First-principles data

* 6H-perovskite Ba3YbRu2O9: r2SCAN meta-GGA computed total gap width in the non-metallic spin channel 0.68 eV